Computed values

Calculations on Cs₄IrRhBr₁₀ in #139 with optB88-vdW (remark: doubtful: it includes the strain energy of another functional's geometry) yield a mixing energy relative to Cs₂RhBr₅ and Cs₂IrBr₅ in the P4/mmm structure of -2.347 meV per atom.